Calculated properties

ordered SnSe0.5S0.5Te in Pm was studied in hybrid DFT (HSE06) (remark: doubtful: it includes the strain energy of another functional's geometry), where its energy of mixing ΔE_mix (reference states: SnSTe and SnSeTe, both in space group P21/m) equals 1.505 meV/atom.